Relaxed structures from a DFT study of a vacancy of La next to interstitial H in La2O3 (P-3m1)

They can include metastable forms, forms that only their symmetry keeps from distorting, and reference structures, such as a clean host or a free molecule. Many lattices were held, and may come from another functional. Learned potentials proposed many of the starting structures, and made any amorphous part.

A supercell with the defect (1 H, 27 La and 42 O atoms, charge -2), relaxed in r2SCAN:
70
Lattice="9.8381 -3.408 0 1.9676 -10.224 -6.127 -1.9676 10.224 -6.127" pbc="T T T"
La 7.856 -4.554 -10.754
La 1.947 -1.112 -10.79
La 5.923 -1.145 -10.752
La 0.034 2.255 -10.793
O 7.939 -2.27 -10.055
O 3.91 -2.225 -10.059
O 1.964 1.135 -10.118
O 5.916 1.177 -10.076
O 9.862 -5.695 -10.036
O 9.842 -7.986 -8.265
O 7.799 -4.595 -8.326
O 3.936 -4.499 -8.323
O 1.959 -1.098 -8.251
O 5.95 -1.147 -8.326
O 3.902 2.263 -8.272
O 7.899 2.319 -8.29
O 0.041 2.279 -8.248
La 2.011 -5.72 -7.662
La 7.902 -2.324 -7.655
La 5.916 1.14 -7.665
La 3.897 4.577 -7.673
La 7.876 -9.138 -7.605
La 5.822 -5.698 -7.633
La 9.811 -5.674 -7.633
La 3.961 -2.226 -7.644
La 1.96 1.139 -7.552
La 0.038 4.582 -7.636
O 9.623 -3.555 -6.269
O 7.739 -6.895 -6.219
O 5.892 -3.449 -6.158
O 4.186 -0.044 -6.231
O 1.997 3.682 -6.245
O 9.866 -10.238 -6.119
O 1.962 -3.393 -6.073
O 7.868 0.057 -6.082
O 5.86 3.381 -6.085
O 0.002 6.925 -6.124
O 6.183 -10.327 -6.041
O 3.934 -6.536 -6.032
O 7.643 6.646 -6.002
O 3.946 6.779 -6.036
O 1.949 1.148 -4.835
La 5.877 -7.976 -4.666
La 7.828 -4.55 -4.659
La 3.951 2.277 -4.729
La 9.864 -7.968 -4.607
La 3.923 -4.524 -4.638
La 1.948 -1.168 -4.622
La 5.934 -1.099 -4.646
La -0.03 2.325 -4.608
La 7.86 2.292 -4.602
La 1.994 5.734 -4.646
O 5.892 -5.71 -3.955
O 9.785 -5.694 -4.03
O 7.885 -2.297 -4.024
O 3.976 -2.189 -4.015
O 0.013 4.607 -4.004
O 1.951 -5.704 -3.929
O 5.87 1.183 -3.902
O 3.88 4.453 -3.913
O 1.955 -1.194 -2.299
O -0.065 2.337 -2.281
O 7.859 -4.535 -2.215
O 3.929 -4.439 -2.21
O 5.976 -1.148 -2.194
O 3.7 2.096 -2.19
H 2.904 1.621 -1.916
La 3.905 -2.147 -1.56
La 9.874 -5.594 -1.543
La 7.975 -2.281 -1.545

A supercell with the defect (1 H, 27 La and 42 O atoms, charge -2), relaxed in HSE06:
70
Lattice="9.8381 -3.408 0 1.9676 -10.224 -6.127 -1.9676 10.224 -6.127" pbc="T T T"
La 7.85 -4.557 -10.757
La 1.937 -1.128 -10.767
La 0.028 2.262 -10.768
La 5.928 -1.147 -10.746
O 7.95 -2.274 -10.051
O 3.911 -2.212 -10.052
O 1.966 1.135 -10.135
O 5.92 1.177 -10.063
O 9.86 -5.701 -10.03
O 9.841 -7.99 -8.267
O 7.792 -4.601 -8.344
O 3.929 -4.487 -8.331
O 5.959 -1.152 -8.33
O 3.901 2.26 -8.271
O 7.903 2.319 -8.276
O 1.956 -1.098 -8.239
O 0.045 2.276 -8.229
La 2.012 -5.718 -7.673
La 7.903 -2.344 -7.664
La 3.972 -2.218 -7.655
La 5.917 1.132 -7.662
La 3.886 4.579 -7.68
La 7.879 -9.146 -7.605
La 5.812 -5.687 -7.639
La 9.797 -5.675 -7.64
La 1.966 1.138 -7.559
La 0.049 4.588 -7.636
O 9.58 -3.594 -6.277
O 2.004 3.723 -6.259
O 7.722 -6.904 -6.217
O 5.893 -3.462 -6.171
O 4.218 -0.047 -6.245
O 6.225 -10.333 -6.061
O 9.875 -10.242 -6.104
O 3.909 -6.498 -6.053
O 7.866 0.061 -6.057
O 5.834 3.363 -6.064
O 0.011 6.959 -6.126
O 1.951 -3.393 -6.046
O 7.626 6.617 -6.016
O 3.949 6.773 -6.014
O 1.939 1.148 -4.901
La 7.825 -4.554 -4.65
La 3.953 2.281 -4.724
La 5.894 -7.975 -4.645
La 9.871 -7.97 -4.583
La 3.919 -4.52 -4.636
La 1.939 -1.18 -4.628
La 5.935 -1.095 -4.639
La -0.043 2.333 -4.607
La 7.85 2.283 -4.585
La 1.998 5.74 -4.64
O 5.883 -5.716 -3.953
O 9.779 -5.698 -4.024
O 7.885 -2.303 -4.03
O 3.973 -2.181 -4.026
O 0.013 4.61 -4.014
O 1.953 -5.707 -3.909
O 5.865 1.178 -3.895
O 3.867 4.449 -3.91
O 1.951 -1.206 -2.323
O -0.09 2.35 -2.3
O 7.854 -4.537 -2.216
O 3.929 -4.427 -2.218
O 5.98 -1.155 -2.201
O 3.713 2.106 -2.197
H 2.927 1.63 -1.908
La 9.878 -5.589 -1.551
La 7.974 -2.285 -1.559
La 3.899 -2.138 -1.576

A supercell with the defect (1 H, 27 La and 42 O atoms, charge -2), relaxed in PBEsol:
70
Lattice="9.8381 -3.408 0 1.9676 -10.224 -6.127 -1.9676 10.224 -6.127" pbc="T T T"
La 7.846 -4.56 -10.761
La 1.927 -1.133 -10.761
La 5.931 -1.144 -10.75
La 0.022 2.265 -10.761
O 3.912 -2.206 -10.053
O 1.964 1.135 -10.131
O 5.92 1.178 -10.058
O 9.854 -5.702 -10.025
O 7.947 -2.278 -10.05
O 9.842 -7.988 -8.27
O 7.79 -4.602 -8.347
O 3.929 -4.482 -8.336
O 5.962 -1.151 -8.333
O 3.902 2.259 -8.276
O 7.904 2.316 -8.278
O 1.952 -1.103 -8.243
O 0.041 2.276 -8.237
La 2.011 -5.714 -7.672
La 7.901 -2.349 -7.663
La 3.976 -2.213 -7.656
La 5.916 1.132 -7.66
La 3.883 4.576 -7.679
La 7.879 -9.142 -7.604
La 5.81 -5.683 -7.638
La 9.791 -5.675 -7.636
La 1.964 1.138 -7.56
La 0.051 4.586 -7.634
O 9.577 -3.595 -6.285
O 4.218 -0.05 -6.253
O 2.003 3.72 -6.269
O 7.727 -6.897 -6.209
O 5.894 -3.465 -6.176
O 6.243 -10.316 -6.067
O 9.879 -10.24 -6.094
O 3.907 -6.486 -6.058
O 5.833 3.358 -6.058
O 0.01 6.963 -6.12
O 1.949 -3.397 -6.032
O 7.867 0.059 -6.044
O 7.625 6.604 -6.014
O 3.944 6.777 -6.016
O 1.937 1.145 -4.911
La 3.954 2.283 -4.726
La 5.899 -7.977 -4.642
La 9.873 -7.97 -4.585
La 7.823 -4.559 -4.65
La 3.917 -4.52 -4.638
La 1.941 -1.189 -4.633
La 5.938 -1.095 -4.64
La -0.05 2.336 -4.614
La 7.849 2.282 -4.587
La 1.997 5.747 -4.643
O 5.88 -5.717 -3.95
O 9.779 -5.698 -4.017
O 7.883 -2.307 -4.023
O 3.977 -2.183 -4.02
O 0.016 4.612 -4.011
O 1.956 -5.708 -3.903
O 5.865 1.176 -3.897
O 3.864 4.455 -3.914
O 1.955 -1.219 -2.328
O -0.102 2.355 -2.306
O 7.852 -4.541 -2.217
O 3.929 -4.427 -2.218
O 5.982 -1.153 -2.203
O 3.73 2.12 -2.204
H 2.938 1.633 -1.901
La 7.969 -2.287 -1.559
La 3.905 -2.142 -1.574
La 9.877 -5.594 -1.549

A supercell with the defect (1 H, 27 La and 42 O atoms, charge -2), relaxed in RPBE:
70
Lattice="9.8381 -3.408 0 1.9676 -10.224 -6.127 -1.9676 10.224 -6.127" pbc="T T T"
La 7.857 -4.554 -10.76
La 1.949 -1.112 -10.799
La 5.924 -1.149 -10.756
O 7.943 -2.27 -10.061
O 3.91 -2.224 -10.059
O 1.966 1.134 -10.127
O 5.919 1.177 -10.085
O 9.865 -5.697 -10.04
O 9.84 -7.989 -8.261
O 7.796 -4.598 -8.331
O 3.937 -4.498 -8.317
O 5.954 -1.148 -8.329
O 3.902 2.263 -8.274
O 7.902 2.322 -8.286
O 1.96 -1.097 -8.246
O 0.044 2.28 -8.242
La 2.012 -5.725 -7.663
La 7.905 -2.328 -7.658
La 5.918 1.14 -7.667
La 3.895 4.579 -7.673
La 7.87 -9.139 -7.602
La 5.82 -5.706 -7.633
La 9.811 -5.674 -7.634
La 3.963 -2.223 -7.643
La 1.962 1.14 -7.559
La 0.041 4.584 -7.635
O 9.614 -3.562 -6.27
O 7.728 -6.898 -6.228
O 5.896 -3.446 -6.152
O 4.195 -0.043 -6.234
O 2 3.691 -6.247
O 9.879 -10.243 -6.122
O 1.961 -3.396 -6.069
O 7.863 0.061 -6.076
O 5.861 3.377 -6.079
O 0.006 6.938 -6.133
O 6.173 -10.328 -6.045
O 3.928 -6.546 -6.033
O 7.656 6.651 -6.01
O 3.946 6.774 -6.023
O 1.948 1.148 -4.832
La 2.006 -7.969 -4.675
La 5.878 -7.976 -4.673
La 7.826 -4.548 -4.658
La 3.952 2.276 -4.728
La 9.869 -7.969 -4.608
La 3.923 -4.522 -4.641
La 1.946 -1.166 -4.62
La 5.937 -1.098 -4.645
La -0.026 2.327 -4.604
La 7.855 2.291 -4.602
La 2 5.736 -4.647
O 5.892 -5.71 -3.958
O 9.784 -5.694 -4.029
O 7.891 -2.294 -4.019
O 3.973 -2.185 -4.016
O 0.013 4.607 -4.005
O 1.952 -5.705 -3.928
O 5.866 1.182 -3.895
O 3.88 4.448 -3.911
O 1.953 -1.158 -2.294
O -0.033 2.323 -2.273
O 7.859 -4.534 -2.208
O 3.929 -4.432 -2.212
O 5.979 -1.151 -2.187
O 3.674 2.081 -2.184
H 2.871 1.601 -1.918
La 3.898 -2.138 -1.562
La 9.881 -5.588 -1.544
La 7.989 -2.277 -1.544
